Calculated properties

- cyclo-C(CH₃)N(CH₃)SiN(CH₃) adsorbed on Co(0001): RPBE//rev-vdW-DF2 (remark: the same calculation in rev-vdW-DF2 missed its lab check) E_form using CH₄, NH₃, SiH₄ and H₂ gases as references 5.52 eV
- alpha-Al₂O₃, Ge_Al, charge 0, spin 1/2, about C3 symmetry, nucleus: O with 3 Al at 1.85 to 1.97 Å and 1 Ge at 2.12 Å, 2.12 Å from the atom with the most spin, mean of 3 alike: r2SCAN on HSE06 geometries (remark: this charge is never the stable one) ¹⁷O quadrupole coupling constant 2.25 MHz, net spin within the atom's Voronoi cell 0.060 electrons